According to GGA-PBEsol, BeCd₃S₂Se₂ (space group R3m) (+1% isotropic strain within the (101̄0) plane) has a lowest optical phonon at the zone centre (negative if imaginary) of 29.84 cm⁻¹. According to MACE-MPA-0 (machine-learned potential), Ca₂Au₃Si (space group R3̄m) (lattice fixed to that of Ca₂Pd₃Si) has a lowest optical phonon at the zone centre (negative if imaginary) of 42.62 cm⁻¹. At the GGA-PBEsol level, PtAlPb (space group F4̄3m) shows a lowest optical phonon at the zone centre (negative if imaginary) of 134.2 cm⁻¹. According to r²SCAN, Pb₂MgSnSe₄ (space group P2/m) (ε_[010] = +0.75%, uniaxial) has a lowest optical phonon at the zone centre (negative if imaginary) of 31.62 cm⁻¹.